The reaction H(g) + H* → H2(g) (abstraction by a radical) at a surface C atom on (110) diamond surface with H coverage (1.07 nm² simulation cell) was studied in r2SCAN+rVV10, where its d(H–H) at the TS (bond formed) equals 1.04 angstrom, its R(C-H) in the transition-state geometry, bond broken equals 1.25 angstrom and its lower bound on the TS imaginary frequency equals 873 1/cm.